Calculated properties

Task: estimate the first-order quasi-harmonic phonons in HSE06 (with r2SCAN's k-mesh correction) result for monoclinic Bi2W3O10(TeO3)2 in C2/c, monoclinic.
Answer: quasi-harmonic atomic volume at 300 K (HSE06) 14.29 Å³ per atom and absolute ratio of negative- to positive-Grüneisen mode contributions to thermal expansion at 300 K (HSE06) 7 %

Task: estimate the first-order quasi-harmonic phonons in HSE06 (with r2SCAN's k-mesh correction) result for monoclinic Ga3AlN4 in Pm, monoclinic.
Answer: quasi-harmonic atomic volume at 300 K (HSE06) 11.21 Å³ per atom and absolute ratio of negative- to positive-Grüneisen mode contributions to thermal expansion at 300 K (HSE06) 0.00 %

Q: What does first-order quasi-harmonic phonons in HSE06 (with r2SCAN's k-mesh correction) give for Sr3Ga4O9 in P-1?
A: The quasi-harmonic atomic volume at 300 K (HSE06) is 15.40 Å³ per atom and the absolute ratio of negative- to positive-Grüneisen mode contributions to thermal expansion at 300 K (HSE06) is 4 %.